Crystal, Space group, Case, Theory, Remark, Result
Fe2MnPt9, "P4/mmm, #123", -, MACE-MPA-0 (machine-learned potential), not the ground state, volume 15.1 Å³/atom
Ba2HfO4, "I4/mmm, #139", at 15 GPa, r²SCAN, -, S-wave velocity of the polycrystalline material 2.841 km/s; Debye temperature (elastic) 384.9 K